DFT results

We ran HSE06@PBE on γ-Si3N4 [Fd-3m] and found that its calculated bandgap energy is 4.63 eV. In experiments on it, the band gap is 5.05 eV (γ, spinel, direct).

When Mg2TiSiO6 [R3, no. 146] (uniaxial strain ∥ [0001]: +3%, transverse dimensions constant) is calculated with rigid-ion Morse (force field) (remark: without LO-TO splitting), the top zone-centre optical mode is 830 cm-1.

We ran PBE+U on KAgVF6 [F-43m, no. 216] and found that its V/N is 17.9 A^3/atom.

We ran rSCAN on Al6N5As [Pm, no. 6] and found that its calculated bandgap energy is 0.00 eV.

When In3Sn [Cmmm, no. 65] is calculated with PET-OMAD-S (machine-learned potential) (remark: doubtful: it relaxed to a cell whose proportions differ from the given one's by over 8%), the formation energy is 0.00 eV per atom.

We ran PET-OMat-S (machine-learned potential) on CoNiPAs [Pmm2, no. 25] and found that its V/N is 13.1 A^3/atom.

When Cu2GaAlO4 [P-3m1] (+2% biaxial strain in the (0001) plane) is calculated with DFT-PBE, the calculated minimum direct band gap is 1.840 eV.

When TiMo3Fe8 [P3m1, no. 156] (ε_[0001] = -1.5%, uniaxial) is calculated with DFT (LDA), the mean ε_trans is 0.447 %.

When YHg [Pm-3m] (-2% biaxial strain in the (001) plane) is calculated with DFT-PBEsol (remark: doubtful: differences from other cells or methods may come from unequal k-meshes, smearings or other settings; without LO-TO splitting), the top zone-centre optical mode is 106 cm-1.

We ran rVV10 on GeBi3SbS7 [P3m1, no. 156] and found that its effective mass of electrons is 0.24 mₑ.

We ran DFT-HSE06 on Sc2YN3 [Immm, no. 71] (in the unit cell of Sc2InN3) and found that its calculated bandgap energy is 0.87 eV.

When an ultrathin sheet of ordered W0.5Mo0.5STe (+3% in-plane biaxial strain) is calculated with DFT (LDA), the VBM depth below vacuum is 5.36 eV.

We ran PET-MAD-S 1.6+D3(BJ) (machine-learned potential) on KSrCO3F [P-6m2, no. 187] (uniaxial strain ∥ [0001]: +1.5%, transverse dimensions constant) and found that its E(ε) − E(0) is 1.215 meV per atom and its uniaxial stress (tension positive) is 1.594 GPa.

When YCuOS [Pmm2, no. 25] (at a pressure of 5 GPa) is calculated with DFT-PBEsol, the V/N is 15.8 A^3/atom.

We ran PBE+D3(BJ) on 14H-SiC [P3m1] and found that its effective mass of electrons is 0.46 mₑ. When SiC (alpha, wurtzite, P63mc) is measured, the electron mass is 0.6 m_e (300 K).

We ran revPBE on Ag5PS4Cl2 [Amm2] (remark: doubtful) and found that its orientationally averaged effective hole mass (harmonic average) is 1.405 mₑ.